Q: What does PBEsol give for tetragonal Ti₄Ag₃Au₅ in I4mm (remark: doubtful: the average over energy may be far from the value at the Fermi level itself, and can even change the other way)?
A: The density of states within about 0.4 eV of the Fermi energy is 0.430 states/eV per atom.

Task: estimate the HSE06 result for wolframite-type GaTaO₄ in P2/c ((001) plane strained biaxially by +3%, remaining dimensions unchanged) (remark: doubtful: two programs disagree under PBEsol).
Answer: ΔE vs. the undeformed cell 28.12 meV atom⁻¹